formula, symmetry, system, functional, time of the highest potential energy [fs], distance of the struck atom from its site (at the highest potential energy) [Å], closest C-C approach in the cell [Å], closest C-Si approach in the cell [Å], closest Si-Si approach in the cell [Å]
SiC, P63mc, "recoiling C atom, 4H polytype, on one of the polytype's inequivalent sites, bonded to 4 Si, 192-atom cell at 0 K, kicked along [0.59 -1 0.41 -0.04], 34° from pointing at a bonded neighbour, on a line that passes 0.4 Å from the C atom 3.0 Å ahead, one trajectory after a recoil of 29.7 eV", r²SCAN molecular dynamics, 42.4, 4.04, 1.25, 1.31, 2.12